First-principles data

Sn<sub>4</sub>Si<sub>3</sub>C (Pm) by PET-OMAD-S (machine-learned potential) -> lowest optical phonon at the zone centre (negative if imaginary) 45.38 cm⁻¹
GeBiScTe<sub>4</sub>, two-dimensional crystal by PET-OMat-S (machine-learned potential) -> lowest optical phonon at the zone centre (negative if imaginary) 28.48 cm⁻¹